| Crystal | Symmetry | Case | Method | Remark | Result | lab value |
|---|---|---|---|---|---|---|
| Er2HfS5 | Pnma | S vacancy, site 8d at 0.1 0.04 0.66 | HSE06 | further charges may be stable; 4f levels left out | (+2/+1) defect level above the top of the valence band 1.72 eV; (+2/+1) defect level below the bottom of the conduction band 0.36 eV | - |
| open-framework Si (Si24) | Cmcm | substitutional B atom (B_Si), Wyckoff position 8f (0, 0.03, 0.09) | DD-RSH-CAM | - | (0/-1) defect level above the top of the valence band 0.03 eV; (0/-1) defect level below the bottom of the conduction band 0.97 eV | Si (Fd-3m): defect level above the valence band = 0.045 eV (for B, shallow acceptor), defect level above the valence band = 44.5 meV (for B, acceptor, ionization energy) |